With r2SCAN+rVV10, we obtain for Ag4I3Br (I-42m) a heat of formation of -0.27 eV per atom.
With DFT-r2SCAN, we obtain for the Sc-Zr compound Sc2Zr (C2/c, monoclinic) a stiffness matrix element C11 of 123 GPa, a stiffness matrix element C12 of 46.2 GPa, a stiffness matrix element C13 of 34.9 GPa, a stiffness matrix element C22 of 120 GPa, a stiffness matrix element C23 of 39.1 GPa and a stiffness matrix element C33 of 114 GPa.
Calculations on double perovskite Ca3WO6 with DFT-r2SCAN yield a pressure coefficient of the band gap dE_g/dP of 11.6 meV/GPa, a theoretical change in band gap per unit volumetric strain of -1.53 eV, a theoretical dE_g^dir/d ln V of -0.76 eV and an incompressibility K of 131 GPa.
Calculations on ZrGeF6 (Fm-3m, cubic) with DFT-r2SCAN yield a Zr 4d orbital occupancy per atom of 1.5, a zirconium 4d band centre (filled states only, valence band top at zero) of -4.65 eV, a Ge 4s orbital occupancy per atom of 1.9, a germanium 4s band centre (filled states only, valence band top at zero) of -3.89 eV, a Ge 4p orbital occupancy per atom of 0.7 and a germanium 4p band centre (filled states only, valence band top at zero) of -5.02 eV.